Simulation summary

RPA@PBEsol//r²SCAN+rVV10 predicts that MoO2Cl2 on the (001) face of fluorinated monoclinic HfO2 with 7.6 bridging F/nm² (molecular adsorption, coverage 0.95 nm⁻²) (remark: not checked against measurements; partly dissociated, with a bond stretched by over 18%; one of several forms of this termination; the surface is metastable, as it has a lower form) has a ΔE_ads (negative means binding) of -1.94 eV.
vdW-DF2 predicts that Mo(NtBu)2(NMe2)2 adsorbed on TiN(111), with a full layer of NH in the places of the next N (coverage 0.68 per nm², intact) (remark: not checked against measurements; an idealized termination) has a ΔE_ads (negative means binding) of -0.84 eV.
rev-vdW-DF2//r²SCAN+rVV10 gives acetone adsorbed on α-quartz SiO2(0001) with 9.7 geminal silanols per nm² (molecular adsorption, coverage 0.70 nm⁻²) (remark: the same calculation in r2SCAN+rVV10 missed its lab check) a ΔE_ads (negative means binding) of -0.54 eV.
rev-vdW-DF2 gives AlH2F/IrAl(110) with mixed Al/Ir termination (remark: this method missed its lab check; a bond is so stretched that an adsorbate may be little more than its pieces) a binding energy to the surface (negative if bound) of -3.53 eV and a reaction energy of formation from solid aluminum, gaseous HF and gaseous H2 of -3.97 eV.
r²SCAN+rVV10 gives CO on hydroxyl-covered wurtzite ZnO(0001), bridging OH density 5.6 nm⁻² (molecular adsorption, coverage 0.92 nm⁻²) (remark: not checked against measurements; the slab has an unscreened polarization field; a bond of the surface opens) a ΔE_ads (negative means binding) of -0.89 eV.
rev-vdW-DF2 predicts that CH3Cl/Cu(111) (remark: this method missed its lab check) has a binding energy to the surface (negative if bound) of -0.32 eV and an energy of formation from CH4(g), HCl(g) and H2(g) of 0.52 eV.
optB88-vdW//rev-vdW-DF2 gives N2O adsorbed on W(110) (remark: the same calculation in rev-vdW-DF2 missed its lab check; some starts fell apart, so it may be short-lived) a binding energy to the surface (negative if bound) of -0.72 eV and an energy of formation from NH3(g), H2O(g) and H2(g) of 3.58 eV.
r²SCAN+rVV10//rev-vdW-DF2 gives Cl atom adsorbed on the Rh(211) surface (remark: the same calculation in rev-vdW-DF2 missed its lab check; the slab's lower magnetic state isn't used) a binding energy to the surface (negative if bound) of -4.05 eV and a ΔE_form (ref. HCl(g) and H2(g)) of -1.78 eV.
r²SCAN+rVV10//rev-vdW-DF2 gives Ni(acac)2 adsorbed on Ni(111) (acac: acetylacetonate) (remark: the same calculation in rev-vdW-DF2 missed its lab check; its magnetic state may differ from rev-vdW-DF2's) a binding energy to the surface (negative if bound) of -2.93 eV and a formation energy referenced to solid Ni and gas-phase CH4, H2O and H2 of 9.48 eV.
r²SCAN+rVV10//rev-vdW-DF2 gives H2/NiSi(111) with mixed Ni/Si termination (remark: the same calculation in rev-vdW-DF2 missed its lab check) a binding energy to the surface (negative if bound) of -0.06 eV.
RPBE-D3//r²SCAN+rVV10 predicts that W(CO)6 adsorbate on a fluorinated m-ZrO2(-111) slab, 18.0 F atoms/nm² (molecular adsorption, coverage 0.75 nm⁻²) (remark: not checked against measurements; the surface is metastable, as it has a lower form; a bond of the surface opens) has a ΔE_ads (negative means binding) of -0.38 eV.
RPBE//rev-vdW-DF2 predicts that Al(C2H5)2(dmap) adsorbed on Al-terminated θ-CuAl2(001) (dmap: 1-dimethylamino-2-propoxide) (remark: the same calculation in rev-vdW-DF2 missed its lab check) has a binding energy to the surface (negative if bound) of -0.14 eV and a formation energy w.r.t. Al(s) + CH4(g) + H2O(g) + NH3(g) + H2(g) of 7.64 eV.
rev-vdW-DF2//r²SCAN+rVV10 gives SiHCl3 on a free-standing MoS2 monolayer (molecular adsorption, coverage 0.72 nm⁻²) (remark: not checked against measurements) a ΔE_ads (negative means binding) of -0.36 eV.
rev-vdW-DF2//r²SCAN+rVV10 predicts that iPrOH adsorbed on Si(100)-(2×1), with one Cl on each dimer atom (molecular adsorption, coverage 0.85 nm⁻²) (remark: not checked against measurements) has a ΔE_ads (negative means binding) of -0.25 eV.
vdW-DF2 gives Co(0001) with adsorbed WF6 and no other surface species or termination layer (molecular adsorption, coverage 1.19 nm⁻²) (remark: the same calculation in r2SCAN+rVV10 missed its lab check; partly dissociated, with a bond stretched by over 18%) a ΔE_ads (negative means binding) of 0.20 eV.
ωB97M-V//r²SCAN+rVV10 predicts that ZrCl4 on a GaN(0001) slab with NH2 on three out of four top Ga atoms and NH3 on the others (molecular adsorption, coverage 0.95 nm⁻²) (remark: not checked against measurements; the slab has an unscreened polarization field) has a ΔE_ads (negative means binding) of -1.83 eV.
HSE06-D3//r²SCAN+rVV10 predicts that SiMe4 adsorbed on amorphous Al2O3 with 7.2 OH per nm² (molecular adsorption, coverage 0.90 nm⁻²) (remark: not checked against measurements; one small patch, and a learned potential made the glass; the surface is metastable, as it has a lower form) has a ΔE_ads (negative means binding) of -0.69 eV.
ωB97M-V//r²SCAN+rVV10 gives aniline adsorbed on β-Si3N4(0001) with 6.0 F and 6.0 NH per nm² (molecular adsorption, coverage 0.67 nm⁻²) (remark: not checked against measurements) a ΔE_ads (negative means binding) of -0.69 eV.
rev-vdW-DF2 gives atomic I surface species on the Al-terminated (110) face of Al3Ti (remark: this method missed its lab check) a binding energy to the surface (negative if bound) of -2.71 eV and a ΔE_form (ref. HI(g) and H2(g)) of -1.59 eV.
ωB97M-V//r²SCAN+rVV10 gives ClF3 on clean MgO(100) (molecular adsorption, coverage 0.71 nm⁻²) (remark: not checked against measurements; at best metastable, as a reacted form is lower in r2SCAN+rVV10) a ΔE_ads (negative means binding) of -1.31 eV.
r²SCAN+rVV10 gives O3 on the clean bixbyite Y2O3(111) surface (molecular adsorption, coverage 0.52 nm⁻²) (remark: the gap nearly closes, so it's sensitive to the cell and method) a ΔE_ads (negative means binding) of -1.96 eV.
RPBE-D3//r²SCAN+rVV10 gives RuCp2 adsorbed on hydroxylated β-Ga2O3(010), with 5.8 terminal OH and 5.8 bridging OH per nm² (molecular adsorption, coverage 0.73 nm⁻²) (remark: not checked against measurements) a ΔE_ads (negative means binding) of -0.81 eV.
RPBE-D3//r²SCAN+rVV10 gives RuCp2 adsorbed on bare amorphous InGaZnO4 (molecular adsorption, coverage 0.86 nm⁻²) (remark: not checked against measurements; one small patch, and a learned potential made the glass; a bond of the surface opens) a ΔE_ads (negative means binding) of -1.67 eV.
rev-vdW-DF2 gives Ti(CH3)2Cp2 adsorbed on Si-terminated TiSi(210) (axes b < c < a) (remark: this method missed its lab check) a binding energy to the surface (negative if bound) of -1.08 eV and a reaction energy of formation from solid titanium, gaseous CH4 and gaseous H2 of 10.37 eV.
RPBE//rev-vdW-DF2 predicts that SiCl4 adsorbed on the Si-terminated HfSi(210) surface (b < c < a) (remark: the same calculation in rev-vdW-DF2 missed its lab check) has a binding energy to the surface (negative if bound) of 0.19 eV and an energy of formation from HCl(g), SiH4(g) and H2(g) of -2.56 eV.
r²SCAN+rVV10//rev-vdW-DF2 gives Si(CH3)3(N(CH3)2)* on Mo(110) (remark: the same calculation in rev-vdW-DF2 missed its lab check) a binding energy to the surface (negative if bound) of -1.32 eV and an energy of formation from CH4(g), NH3(g), SiH4(g) and H2(g) of 1.16 eV.
HSE06-D3//r²SCAN+rVV10 gives CF2 on the 2×1 reconstructed Ge(100) surface terminated by one Cl per dimer atom (molecular adsorption, coverage 0.78 nm⁻²) (remark: not checked against measurements; distant slab atoms move, so it may depend on the cell's size; at best metastable, as a reacted form is lower in r2SCAN+rVV10; a bond of the surface opens) a ΔE_ads (negative means binding) of -0.32 eV.
r²SCAN+rVV10//rev-vdW-DF2 gives N2H4/Ir(111) (remark: the same calculation in rev-vdW-DF2 missed its lab check) a binding energy to the surface (negative if bound) of -1.99 eV and a ΔE_form (ref. NH3(g) and H2(g)) of 0.06 eV.
rev-vdW-DF2 gives Al(CH3)2F/NiAl(110) with mixed Al/Ni termination (remark: this method missed its lab check) a binding energy to the surface (negative if bound) of -1.28 eV and a formation energy referenced to solid Al and gas-phase CH4, HF and H2 of -1.37 eV.
RPBE//rev-vdW-DF2 gives Ru(PhEt)(chd) adsorbed on Ru(0001) precovered with 7.5 NH per nm² (1.59 nm² cell, PhEt: ethylbenzene, chd: 1,3-cyclohexadiene) (remark: the same calculation in rev-vdW-DF2 missed its lab check on clean surfaces) a binding energy to the surface (negative if bound) of 0.35 eV.
r²SCAN+rVV10//rev-vdW-DF2 gives the cyclic fragment cyclo[CH2CH2CH2CH2CH2] on the Si-terminated PtSi(011) slab (cell axes b < a < c) (remark: the same calculation in rev-vdW-DF2 missed its lab check) a binding energy to the surface (negative if bound) of -0.47 eV and a ΔE_form (ref. CH4(g) and H2(g)) of 3.45 eV.
r²SCAN+rVV10//rev-vdW-DF2 gives cyclo[CH2CH2CH2CH2CHCH] adsorbed on Si-terminated C49-TiSi2(021) (axes a < c < b) (remark: the same calculation in rev-vdW-DF2 missed its lab check) a binding energy to the surface (negative if bound) of -1.37 eV and a ΔE_form (ref. CH4(g) and H2(g)) of 4.54 eV.